First-principles data

We ran HSE06 on SnNi2Y2 (Immm, orthorhombic) and found that its calculated band gap is 0.00 eV.

We ran LDA on SnAg2CuSe4 (I-4, tetragonal) and found that its calculated band gap is 0.00 eV.